Formula & Space group & Case & Method & Remark & Substitution energy E$_{sub}$ [eV] \\
\hline
C11b niobium disilicide & - & Zr replacing Nb (ZrNb), 1 out of 9 & DFT-PBE & doubtful: it includes the strain energy of another functional's geometry & 0.43 \\
cubic ZnTe (zinc telluride) & F$\bar{4}$3m & Sb replacing Te (SbTe), 1 out of 16 & PET-OMat-S+D3(BJ) (machine-learned potential) & - & 1.29 \\
tetragonal BaPbTi$_2$O$_6$ & I4mm & F replacing O (FO) (next to 1 Ti), 1 out of 18 & DFT (r2SCAN) & doubtful: it includes the strain energy of another functional's geometry & -0.64 \\
rhombohedral Zn$_2$PBr & R3m & S replacing P (SP), +1% biaxial strain in the (0001) plane (indexed on the ordered cell), 1 in 7 & vdW-DF & doubtful: it includes the strain energy of another functional's geometry & -0.33 \\
BaCaAl8 & Cmmm & Cs substituting for Ba, 1 in 4 & DFT-PBE & - & 1.98 \\
rhombohedral ordered RuGe$_{0.25}$Si$_{0.75}$ & R3 & Ga replacing Ge (GaGe), 1 out of 4 & PET-OMAD-S+D3(BJ) (machine-learned potential) & - & 0.08 \\
cubic Ir$_2$P (diiridium phosphide) & Fm$\bar{3}$m & Sb replacing P (SbP), 1 out of 8 & optB88-vdW & doubtful: it includes the strain energy of another functional's geometry & 2.88 \\
cubic TiNbCo$_4$ & F$\bar{4}$3m & W replacing Nb (WNb), 1 out of 4 & LAK & doubtful: it includes the strain energy of another functional's geometry & 0.36 \\
trigonal Pt$_3$Se$_4$Te$_2$ & P3m1 & Bi replacing Te (BiTe) (site 1 of 2), 1 out of 8 & DFT-PBE & doubtful: it includes the strain energy of another functional's geometry & 0.26 \\
rock-salt titanium(III) nitride & Fm$\bar{3}$m & P replacing N (PN), 1 out of 16 & DFT (r2SCAN) & - & 4.33 \\
rhombohedral Al$_6$C$_3$N$_2$ & R$\bar{3}$m & O replacing N (ON), 1 out of 6 & SevenNet-l3i5 (machine-learned potential) & - & -1.81 \\
tetragonal Ta$_2$AgAl$_5$ & P4/mmm & Ga replacing Al (GaAl) (next to 2 Ag, 6 Al and 4 Ta), 1 out of 20 & revPBE & doubtful: it includes the strain energy of another functional's geometry & 0.21 \\